Computed values

| Crystal | System | Functional | Remark | Electrostatic potential step change (top − bottom, in vacuum) [mV] | Switchable 2D polarisation (half the magnitude of the change in vertical dipole per unit area) [pC/m] |
|---|---|---|---|---|---|
| bilayer of GaSe-type GaInS2 (S-Ga-In-S from the bottom) on GaSe-type GaInS2 (S-In-Ga-S from the bottom) sliding from AbbA BccB to AbbA CaaC stacking | stacking listed bottom to top, anions in uppercase | HSE06-D3(BJ) on r²SCAN+rVV10 geometries | not checked against measurements | -8.6 | 0.038 |